DFT results

At the r2SCAN+rVV10 level, an isolated slab with 6 metal-atom layers built from bulk ferroelectric Pca21 HfO2 in the (001) orientation (1 × (2 Cl in place of one O) on each side of the 26 Å² cell, polar c-axis, sides named by the as-cut polarization direction) (remark: not checked against measurements; the film left that phase as it relaxed, and what it became depends on the search) shows an effective co-ordination number of cation layer 1, counting inwards from the face with positive bound polarisation charge of 5.5, an effective co-ordination number of cation layer 2, counting inwards from the face with positive bound polarisation charge of 6.5, an effective co-ordination number of cation layer 3, counting inwards from the face with positive bound polarisation charge of 6.8, an effective co-ordination number of cation layer 4, counting inwards from the face with positive bound polarisation charge of 6.8, an effective co-ordination number of cation layer 5, counting inwards from the face with positive bound polarisation charge of 6.6 and an effective co-ordination number of cation layer 6, counting inwards from the face with positive bound polarisation charge of 5.5.
According to r2SCAN+rVV10, an isolated slab with 8 metal-atom layers built from bulk ferroelectric Pca21 ZrO2 in the (101) orientation (slab at -3% equibiaxial strain, polar axis along [001], coverage of 1 OH⁻ (positive face) and 1 H⁺ (negative face) per 35 Å²) (remark: not checked against measurements) has an effective co-ordination number of cation layer 1, counting inwards from the face with positive bound polarisation charge of 5.2, an effective co-ordination number of cation layer 2, counting inwards from the face with positive bound polarisation charge of 6.7, an effective co-ordination number of cation layer 3, counting inwards from the face with positive bound polarisation charge of 6.8, an effective co-ordination number of cation layer 4, counting inwards from the face with positive bound polarisation charge of 6.7, an effective co-ordination number of cation layer 5, counting inwards from the face with positive bound polarisation charge of 6.7 and an effective co-ordination number of cation layer 6, counting inwards from the face with positive bound polarisation charge of 6.7.